Computed values

Li$_2$PtGe (space group F$\bar{4}$3m); DFT (r2SCAN); formation energy -0.66 eV per atom
CdGa$_2$Se$_4$ (space group R$\bar{3}$m); r²SCAN+D4 (remark: or more); hole mass in the heaviest direction 50 mₑ